{"compound": "Zr3ScCd4", "space_group": "I4mm", "system": "on the lattice of Zr3ScAu4", "method": "PBEsol", "density of states within about 0.2 eV of the Fermi level [states/eV per atom]": 0.582}
{"compound": "Pd5Mg", "space_group": "#65", "system": "-1.2% biaxial strain in the (001) plane", "method": "r2SCAN+SOC", "density of states within about 0.2 eV of the Fermi level [states/eV per atom]": 0.948, "energy relative to the unstrained cell [meV/atom]": 2.034, "mean in-plane stress, positive in tension [GPa]": -1.970}
{"compound": "TiRh2In", "space_group": "Fm-3m", "system": "on the lattice of MgRh2In", "method": "HSE06", "density of states within about 0.2 eV of the Fermi level [states/eV per atom]": 0.617, "mean Fermi velocity [10⁵ m/s]": 3.640}
{"compound": "WVNbTi", "space_group": "#216", "system": "-0.75% biaxial strain in the (001) plane", "method": "vdW-DF3-opt2", "density of states within about 0.2 eV of the Fermi level [states/eV per atom]": 1.640, "mean Fermi velocity [10⁵ m/s]": 3.887, "energy relative to the unstrained cell [meV/atom]": 1.396, "mean in-plane stress, positive in tension [GPa]": -1.934}
{"compound": "TiMoCu", "space_group": "P4/nmm", "system": "+0.75% biaxial strain in the (100) plane", "method": "HSE06", "density of states within about 0.2 eV of the Fermi level [states/eV per atom]": 0.383}
{"compound": "SnAl7Ba2", "space_group": "#115", "method": "LDA", "density of states within about 0.2 eV of the Fermi level [states/eV per atom]": 0.280}
{"compound": "ZrVCN", "space_group": "#129", "method": "HISS+SOC", "density of states within about 0.2 eV of the Fermi level [states/eV per atom]": 0.281}
{"compound": "NbTa2AsB2", "space_group": "#38", "system": "on the lattice of Ta2NbAsP2", "method": "PBEsol", "density of states within about 0.2 eV of the Fermi level [states/eV per atom]": 0.802}
{"compound": "ZnSiAs2", "space_group": "R3m", "method": "LDA", "density of states within about 0.2 eV of the Fermi level [states/eV per atom]": 0.135}
{"compound": "Pd2Co2Sr3BaN2", "space_group": "#69", "system": "+1% biaxial strain in the (010) plane", "method": "LDA", "density of states within about 0.2 eV of the Fermi level [states/eV per atom]": 0.434}
{"compound": "Ti4C5", "space_group": "#87", "method": "r2SCAN", "density of states within about 0.2 eV of the Fermi level [states/eV per atom]": 0.352}
{"compound": "In3N2As", "space_group": "#156", "method": "HSE06", "density of states within about 0.2 eV of the Fermi level [states/eV per atom]": 0.089}
{"compound": "CuLaBaSe4", "space_group": "#107", "method": "LDA", "density of states within about 0.2 eV of the Fermi level [states/eV per atom]": 0.254}
{"compound": "ZnRu2Nb", "space_group": "#225", "system": "at 10 GPa", "method": "HSE06", "density of states within about 0.2 eV of the Fermi level [states/eV per atom]": 0.604, "mean Fermi velocity [10⁵ m/s]": 4.752}
{"compound": "Al2CuBa2", "space_group": "#166", "method": "optB88-vdW", "density of states within about 0.2 eV of the Fermi level [states/eV per atom]": 0.829}
{"compound": "Au2ZnSnS3Te", "space_group": "Cm", "system": "on the lattice of Au2CdSnS3Te", "method": "r2SCAN+SOC", "density of states within about 0.2 eV of the Fermi level [states/eV per atom]": 0.145}